First-principles data

According to PBEsol ΔSCF on r²SCAN+rVV10 geometries, a C atom (bonded to 2 H, C and Al; C-C 1.54 Å, C-Al 1.97 Å) of intact adsorbed AlEt2Cl on OH-terminated α-cristobalite SiO2(101) bearing 4.9 single Si–OH groups per square nanometer (adsorption density 0.61 nm⁻²) (remark: not checked against measurements) has a core-level C 1s binding-energy shift (relative to C bonded to 2 H, C and Al in gaseous AlEt2Cl) of -0.85 eV.